Computed values

We ran DFT (r2SCAN) on Cl at the bcc Mo Σ11 (332)[1-10] symmetric tilt boundary (replacing Mo at the most open boundary site, coverage of one solute atom per 0.93 nm²) (remark: this method missed its lab check) and found that its segregation energy from a substitutional site in bulk Mo (negative if bound) is -1.45 eV.
When the AlF/Rh(111) adsorption system is calculated with optB88-vdW//rev-vdW-DF2 (remark: the same calculation in rev-vdW-DF2 missed its lab check on binding energies), the harmonic free energy of adsorption at 10 Pa (200 °C) is -1.96 eV, the harmonic free energy of adsorption at 10 Pa (300 °C) is -1.72 eV and the harmonic free energy of adsorption at 10 Pa (400 °C) is -1.49 eV.
When an N atom (bonded to 2 C and Zr, and to Hf of the surface; one of 2 alike) of intact adsorbed Zr(NMe2)4 on monoclinic HfO2(-111) hydroxylated to 2.3 bridged and 2.3 terminal OH groups/nm² (adsorbed at an areal density of 0.76/nm²) is calculated with r²SCAN ΔSCF on r²SCAN+rVV10 geometries (remark: not checked against measurements; at best metastable, as a reacted form is lower), the core-level N 1s binding-energy shift (relative to N bonded to 2 C and Zr in gaseous Zr(NMe2)4) is -0.09 eV, the initial-state part of the N 1s shift (relative to N bonded to 2 C and Zr in gaseous Zr(NMe2)4) is 1.03 eV and the final-state (screening) part of the N 1s shift (relative to N bonded to 2 C and Zr in gaseous Zr(NMe2)4) is -1.12 eV.
When the reaction Si(nBu)(OH)3 → Si(nBu)(OH)2* + OH* (Si(nBu)(OH)3 = butyltrihydroxysilane) on clean (111) surface of copper (0.88 nm² of surface per supercell) is calculated with RPBE//r²SCAN+rVV10 (remark: not checked against measurements), the reaction energy (from the separated reactants to the adsorbed products, with the surface annealed) is 1.86 eV.